{"formula": "BePb3S4", "sg": "No. 215", "xc": "SCAN", "volume [Å³ per atom]": 29}
{"formula": "W2Mo3", "sg": "I4/mmm", "xc": "r2SCAN+SOC", "volume [Å³ per atom]": 16}
{"formula": "NiBi2", "sg": "No. 205", "xc": "GGA-PBEsol", "volume [Å³ per atom]": 23}
{"formula": "Ti2BrCl3I2", "sg": "Pm", "xc": "rev-vdW-DF2", "volume [Å³ per atom]": 29}